Calculated properties

Calculations on CuGeP₃Si in Cc, no. 9 with PET-MAD-S 1.6 (machine-learned potential) yield an average volume per atom of 18.5 A^3/atom.